First-principles data

* TiAg₂Br₆ [R3]: DFT-HSE06 calculated bandgap energy 1.83 eV
* Al₂NaF₇ [Cmcm]: DFT-r2SCAN compression modulus 94 GPa
* RbBr₂ [I4/mmm]: DFT-HSE06 calculated bandgap energy 2.58 eV
* Mo₂Rb₃HBr₈ [Cm]: r2SCAN+U+rVV10 volume 30.8 Å^3/atom
* RbClO4 [I41/amd]: DFT-r2SCAN high-frequency dielectric constant ε∞ (r2SCAN) 2.21
* Fe₂O₅As [C2/c]: PBE0 volume 12.0 Å^3/atom
* Ni₁₆Ti₇Si₆ [Fm3̄m], compare: mixture: PBE against the same mixture formation energy from competing phases (GGA-PBE) 42 meV per atom
* AlCuSiTe₄ [I4̄]: r2SCAN+rVV10 density ρ 5.24 g/cm³, decomposition energy (negative if stable) 21 meV per atom, E_coh 3.49 eV atom⁻¹ [experimental value: AlCuSiTe4 (tetragonal): density = 4.86 g/cm³ (calculated from X-ray cell)]
* T2-phase Nb₅GeB₂: the RPA on formation and cohesion (on PBEsol's orbitals) ACFDT-RPA formation energy -0.69 eV atom⁻¹
* ThLiSi [I4/mmm]: DFT-r2SCAN shear modulus of elasticity 38 GPa, modulus of elasticity in tension 88 GPa
* Bi₂Au₂CaBa₃ [P4₂/mcm]: DFT-HSE06 calculated lowest direct bandgap 1.07 eV
* RaRbBr₃ [Pnma]: DFT-r2SCAN formation energy -2.27 eV atom⁻¹
* ferruccite (NaBF₄): DFT-r2SCAN density ρ 2.62 g/cm³, decomposition energy (negative if stable) -196 meV per atom, E_coh 4.98 eV atom⁻¹ [experimental value: density = 2.47 g/cm³ (orthorhombic)]
* HgMgCs₂F₆ [R3̄m]: HSEsol calculated bandgap energy 5.12 eV
* FeLi₂O₃ [C2]: DFT-r2SCAN maximum local moment m_max 3.72 Bohr magnetons, spontaneous magnetization 0.00 T, energy of the lowest non-ferromagnetic order relative to the ferromagnetic state -70 meV per magnetic atom
* NiCo₃Fe₂Mn₂ [P4/mmm]: DFT-PBE maximum local moment m_max 3.29 Bohr magnetons, spontaneous magnetization 2.25 T, magnitude of the spin polarisation of the Fermi-level density of states 17 %, energy of the lowest non-ferromagnetic order relative to the ferromagnetic state 89 meV per magnetic atom
* orthorhombic perovskite SrCsCl₃: r2SCAN+rVV10 density ρ 3.31 g/cm³, E_coh 4.02 eV atom⁻¹
* Hf₂CuNaSe₅ [Cmcm]: DFT-PBE formation energy -1.16 eV atom⁻¹
* Co₃NiO₄ [Pmn2₁]: r2SCAN+U calculated bandgap energy 1.25 eV
* IrMgLiO₄ [Imma]: DFT-r2SCAN volume 11.0 Å^3/atom
* Ir₆W₂B [P3̄m1]: DFT-r2SCAN formation energy -0.11 eV atom⁻¹
* NpNaO₃ [Im3̄]: DFT-r2SCAN density ρ 7.24 g/cm³, decomposition energy (negative if stable) 72 meV per atom, E_coh 5.70 eV atom⁻¹
* Zn₂Pt₅Hf [I4/mmm]: DFT-r2SCAN density ρ 17.59 g/cm³, decomposition energy (negative if stable) 32 meV per atom, E_coh 5.57 eV atom⁻¹, electronic DOS g(EF) 0.34 per eV per atom
* ZnMnS2 [I-42d]: DFT-r2SCAN volume 20.4 Å^3/atom
* Th₅Y₂O₁₃ [P1]: DFT-r2SCAN formation energy -4.05 eV atom⁻¹
* NiSrSi₂O₆ [C2/c]: r2SCANh energy gap at the r²SCANh level 5.12 eV, ΔEg (smallest vertical gap minus band gap, r²SCANh) 0.00 eV
* HgHf [Imma]: DFT-r2SCAN volume 21.1 Å^3/atom
* P₄S₅I₂ [P1]: r2SCAN+rVV10 formation energy -0.09 eV atom⁻¹
* Ni₄NaSb₂ [R3̄m]: DFT-r2SCAN density ρ 6.81 g/cm³, decomposition energy (negative if stable) 24 meV per atom, E_coh 3.75 eV atom⁻¹, electronic DOS g(EF) 0.65 per eV per atom
* Li₄NaF₅ [C2/m]: DFT-HSE06 calculated lowest direct bandgap 10.49 eV
* δ-AlO₂H [Pmn2₁]: PBE+D3 total magnetic moment per atom 0.00 μB per atom
* CuBaB₂O₅ [C2]: DFT-PBE calculated lowest direct bandgap 1.00 eV